| compound | space group | method | result |
|---|---|---|---|
| Ca2RuPt3Si4 | P-4m2 | r2SCAN | a-axis lattice constant 4.130 Å; lattice parameter c 10.02 Å |
| La2AlGaO6 | P21/c | PBEsol | average electronic part of the relative permittivity 4.890; zero-frequency electronic refractive index (directional average) 2.211 |